DFT results

Calculations on a LaCo2AsN(1 0 0) slab (Cmcm) (3.7 Å thick film) with DFT-PBEsol yield a density of electronic states g(E) within roughly 0.2 eV on either side of the Fermi level of 0.831 states/eV per atom, a degree of spin polarisation around EF of 4.49 % and a maximum atom-resolved spin moment of 0.292 μ_B.

With r²SCAN+SOC, we obtain for Sr2Pd2Ag (P4/mbm) (remark: doubtful) a density of electronic states g(E) within roughly 0.2 eV on either side of the Fermi level of 0.471 states/eV per atom.

Calculations on a Ti5VRh6(0 0 1) slab (Immm) (12.1 Å thick film) with DFT-PBEsol yield a density of electronic states g(E) within roughly 0.2 eV on either side of the Fermi level of 0.923 states/eV per atom.

With DFT-PBEsol, we obtain for a film with its surfaces parallel to the (10-10) planes of Ca2MgRh3 (slab thickness of about 10 Å, indexed in the ordered cell, Ca atoms nearest the surface replaced with Ba) a density of electronic states g(E) within roughly 0.2 eV on either side of the Fermi level of 0.830 states/eV per atom.

With r²SCAN+SOC, we obtain for an Y6SiTe3S2(1 0 0) slab (C2/m) (10.0 Å thick film) a density of electronic states g(E) within roughly 0.2 eV on either side of the Fermi level of 0.623 states/eV per atom.

With DFT-PBEsol, we obtain for a film with its surfaces parallel to the (11-20) planes of KTl (about 11 Å thick, with indium in place of the outermost thallium) a density of electronic states g(E) within roughly 0.2 eV on either side of the Fermi level of 0.566 states/eV per atom.

With rev-vdW-DF2, we obtain for a film with its surfaces parallel to the (11-20) planes of YScAu2Ga2 (about 9 Å thick, with silver in place of the outermost gold) a density of electronic states g(E) within roughly 0.2 eV on either side of the Fermi level of 0.592 states/eV per atom.

With rev-vdW-DF2, we obtain for a TiAuZn2(1 1 0) slab (F-43m) (8.8 Å thick film) a density of electronic states g(E) within roughly 0.2 eV on either side of the Fermi level of 0.621 states/eV per atom.

Calculations on the (100) surface of SrAu5Ga (I-4m2) (3.6 Å film) with DFT (LDA) (remark: doubtful) yield a density of electronic states g(E) within roughly 0.2 eV on either side of the Fermi level of 0.308 states/eV per atom.

Calculations on a Ti8In(0 0 1) slab (I4/mmm) (3.9 Å thick film) with DFT-PBEsol yield a density of electronic states g(E) within roughly 0.2 eV on either side of the Fermi level of 1.137 states/eV per atom.

Calculations on a Cr3Fe3GeAs2(10-10) slab (P-62m) (20.4 Å thick film) with HISS yield a density of electronic states g(E) within roughly 0.2 eV on either side of the Fermi level of 0.117 states/eV per atom, a degree of spin polarisation around EF of 92.91 % and a maximum atom-resolved spin moment of 3.647 μ_B.

With DFT (LDA), we obtain for an IrRh8(0 0 1) slab (I4/mmm) (3.8 Å thick film) a density of electronic states g(E) within roughly 0.2 eV on either side of the Fermi level of 2.211 states/eV per atom.

With DFT-r2SCAN, we obtain for a Ca3Pd2Ga3Ge(10-10) slab (P-62m) (18.8 Å thick film) a density of electronic states g(E) within roughly 0.2 eV on either side of the Fermi level of 0.338 states/eV per atom.

With WC, we obtain for the (100) surface of Pd4Au3Al (I4/mmm) (4.1 Å film) (remark: doubtful) a density of electronic states g(E) within roughly 0.2 eV on either side of the Fermi level of 0.282 states/eV per atom.

With vdW-DF-cx, we obtain for Zr2Ni2Au (P4/mbm) a density of electronic states g(E) within roughly 0.2 eV on either side of the Fermi level of 0.651 states/eV per atom.

With HISS, we obtain for CaAgGe2 (P2_1/m) a density of electronic states g(E) within roughly 0.2 eV on either side of the Fermi level of 0.199 states/eV per atom.

Calculations on a La2SbSe(11-20) slab (R-3m) (6.6 Å thick film) with HSEsol yield a density of electronic states g(E) within roughly 0.2 eV on either side of the Fermi level of 0.332 states/eV per atom.

With HSE12, we obtain for the (010) surface of CaPtSi (Pnma) (8.7 Å film) a density of electronic states g(E) within roughly 0.2 eV on either side of the Fermi level of 0.297 states/eV per atom.

Calculations on a two-dimensional crystal of TaMoS3Se (Pmc2_1) (1 monolayer) with DFT (LDA) yield a density of electronic states g(E) within roughly 0.2 eV on either side of the Fermi level of 0.445 states/eV per atom.

With DFT-HSE06, we obtain for a Pd3Cu(0001) slab (P6_3/mmc) (8.9 Å thick film) a density of electronic states g(E) within roughly 0.2 eV on either side of the Fermi level of 0.630 states/eV per atom.

With DFT-HSE06, we obtain for a film with its surfaces parallel to the (0001) planes of CrPd3Cu3 (slab thickness of about 11 Å, indexed in the ordered cell, Cr atoms nearest the surface replaced with Mn) (remark: doubtful: the cells may be in different spin or electronic states, so their differences needn't come from the stated change) a density of electronic states g(E) within roughly 0.2 eV on either side of the Fermi level of 0.227 states/eV per atom, a degree of spin polarisation around EF of 30.57 % and a maximum atom-resolved spin moment of 4.428 μ_B.

With DFT-PBEsol, we obtain for a Nb4Mo(1 1 0) slab (I4/m) (15.4 Å thick film) a density of electronic states g(E) within roughly 0.2 eV on either side of the Fermi level of 1.040 states/eV per atom.

Calculations on a film with its surfaces parallel to the (110) planes of TiRh2Al3 (slab thickness of about 8 Å, indexed in the ordered cell, Al atoms nearest the surface replaced with Cu) with DFT-r2SCAN yield a density of electronic states g(E) within roughly 0.2 eV on either side of the Fermi level of 0.818 states/eV per atom.

Calculations on FeGa2Al6 (P-62m) with WC yield a density of electronic states g(E) within roughly 0.2 eV on either side of the Fermi level of 0.292 states/eV per atom, a degree of spin polarisation around EF of 8.67 % and a maximum atom-resolved spin moment of 0.420 μ_B.